Sc₂Se₂Te (space group Immm, #71), +0.5% equibiaxial strain in (001) / LDA (remark: doubtful: the gap is so narrow that the bands may be inverted) / electron effective mass: 0.38 m_0
AlAsO4 (space group C2221), -3% biaxial strain in the (001) plane / HSE06 / electron effective mass: 0.52 m_0
RbCl (rubidium chloride) (space group R3m, #160) / r²SCAN+D3(BJ)-ATM / electron effective mass: 0.44 m_0; vs experimental value: RbCl (Fm-3m): electron mass = 1.03 m_e (polaron mass, cyclotron resonance)
LiNbRhGa (space group F-43m) / rSCAN / electron effective mass: 0.28 m_0
LiAgSO4 (space group I-4) / r²SCAN / electron effective mass: 0.59 m_0
Mg3Pb4S3Se4 (space group R3m) / r²SCAN / electron effective mass: 0.33 m_0
BaK₂GeSSe₃ (space group P1, #1), lattice fixed to that of BaAg₂GeSSe₃ / BEEF-vdW / electron effective mass: 0.47 m_0
MgCdZn₂S₄ (space group R3m, #160), +0.75% equibiaxial strain in (0001) / PBEsol / electron effective mass: 0.17 m_0
CdMgSeTe (space group R3m, #160) / r²SCAN / electron effective mass: 0.16 m_0
Ba3PbO5 (space group P-43m) / MS2 / electron effective mass: 0.49 m_0
C₂H₁₂Ga₂N₂ (space group P2₁/c, #14), +1.5% [001]/[010] shear strain / r²SCAN+D3(BJ) / electron effective mass: 1.02 m_0
PbHOBr (space group P6₃mc, #186) / PBEsol / electron effective mass: 0.43 m_0